Simulation summary

With r²SCAN, we obtain for Sm2Co15Ga2 in R-3m, rhombohedral an elastic stiffness constant C11 of 254 GPa, an elastic stiffness constant C12 of 122 GPa, an elastic stiffness constant C13 of 97.4 GPa, an elastic stiffness constant C33 of 271 GPa, an elastic stiffness constant C44 of 41.0 GPa and an elastic stiffness constant C14 of -9.3 GPa.
Calculations on YGe in Pnma, orthorhombic with r²SCAN yield a mean Bader basin volume V_Bader of Y of 17.2 Å³ and a mean Bader basin volume V_Bader of Ge of 28.2 Å³.
Calculations on C11H18Cl3N2NbO2 in P-1, triclinic with HSE06 yield a computed energy gap of 2.3 eV.
Calculations on CoB2S4O16 in P21/c, monoclinic with r2SCAN+U yield an electron effective mass for density of states calculations of 22 m₀, a N_C (300 K) of 2.5e+21 per cm³, an energy of the next same-spin conduction band above the lowest conduction band of 0.93 eV, an effective mass of holes of 35 m₀, a valence-band density-of-states effective mass of 12 m₀ and an effective density of states at the valence band edge at room temperature of 1.1e+21 per cm³.
With r²SCAN, we obtain for Mg4TaPt5 in P4/mmm, tetragonal an imaginary dielectric function ε_2 (interband only) at 0.5 eV of 63, an imaginary dielectric function ε_2 (interband only) at 0.75 eV of 52, an imaginary dielectric function ε_2 (interband only) at 1 eV of 45, an imaginary dielectric function ε_2 (interband only) at 1.25 eV of 35, an imaginary dielectric function ε_2 (interband only) at 1.5 eV of 27 and an imaginary dielectric function ε_2 (interband only) at 2 eV of 16.
Calculations on V4CrFe in P4/mmm, tetragonal with r²SCAN yield a mean Cr spin magnetic moment including the spin polarization it induces of 1.01 μB and a mean Fe spin magnetic moment including the spin polarization it induces of 1.73 μB.
With r²SCAN, we obtain for KMnOsO6 in P312, trigonal a basal-plane hole effective mass of 44 m₀.
With r2SCAN+rVV10, we obtain for Li2UCl6 in P-31c, trigonal a mean Bader effective charge Q_B of Li of 0.91 e, a mean Bader effective charge Q_B of U of 2.39 e and a mean Bader effective charge Q_B of Cl of -0.70 e.
With r2SCAN+rVV10, we obtain for CaAuBi2 in I4/mmm, tetragonal an atomic volume of 26 Å³/atom.
Calculations on Cd2PdCl6 in C2/c with r2SCAN+rVV10 yield a V_zz(Cd) of 10.0 ×10²¹ V/m² and an EFG asymmetry (Cd) of 0.82.
With r²SCAN, we obtain for hafnium diphosphate in P-1, triclinic a mean Bader basin volume V_Bader of Hf of 9.9 Å³, a mean Bader basin volume V_Bader of P of 2.8 Å³ and a mean Bader basin volume V_Bader of O of 16.9 Å³.
With r²SCAN, we obtain for Tl2PdF4 in C2/m, monoclinic a ΔH_f of -1.7 eV atom⁻¹.